DFT results

Sc₄SbS₃ (P6₃/mmc), (10-13)-oriented surface
functional: r²SCAN
E_surf: 0.93 J/m2

Ag2SiS3 (P21/c), (001) surface
functional: PBEsol
E_surf: 0.20 J/m2

Hf₂AuAl₃ (R-3m), (11-20)-oriented surface
functional: r2SCAN+rVV10
E_surf: 2.09 J/m2

BaPb₂Bi₂ (I4/mmm), (101)-oriented surface
functional: r2SCAN+rVV10
E_surf: 0.32 J/m2

Li2InAlTe4 (I-4), (102) surface
functional: r²SCAN
E_surf: 0.39 J/m2

YAsP₄ (P2₁/m), (120)-oriented surface
functional: r²SCAN
E_surf: 0.79 J/m2

Mn₂Co₃Ga (Cmmm), (110)-oriented surface
functional: r²SCAN
E_surf: 2.23 J/m2

Ti3PbC (Pm-3m), (100) surface
functional: LDA
E_surf: 1.77 J/m2

NaTl₂MoF₆ (Fm-3m), (331)-oriented surface
functional: r2SCAN+U
E_surf: 0.43 J/m2

Pd₄Cu₅Sb (P-1), (10-1)-oriented surface
functional: r²SCAN
E_surf: 1.38 J/m2

TaMnCo₄ (F-43m), (311)-oriented surface
functional: r²SCAN
E_surf: 2.67 J/m2

In₆TeO₁₂ (R-3), (0001)-oriented surface
functional: r²SCAN
E_surf: 0.84 J/m2